DFT results

rhombohedral ZnB2SiO6 [R-3], in the NiB2SiO6 lattice
functional: GGA-PBEsol
calculated band gap E<sub>g</sub>: 5.48 eV

EuNi<sub>2</sub>Ga [No. 194]
functional: HSE
electronic density of states near the Fermi level (within about 0.2 eV): 0.457 states/eV per atom
spin polarisation near the Fermi level: 7.11 %
G<sub>Hill</sub>: 26.09 GPa
polycrystalline Young's modulus (Hill): 69.17 GPa
elastic modulus C<sub>11</sub>: 148.6 GPa
elastic modulus C<sub>12</sub>: 75.17 GPa

MoFeIrGe [No. 160]
functional: PET-OMat-S (machine-learned potential)
E<sub>form</sub>: -0.05 eV/atom

Ti<sub>2</sub>Co<sub>3</sub>Al [No. 123], -0.75% (001) biaxial strain
functional: MACE-MPA-0 (machine-learned potential)
total energy per atom referenced to zero strain: 0.998 meV/atom
mean in-plane stress σ<sub>∥</sub> (positive = tensile): -1.634 GPa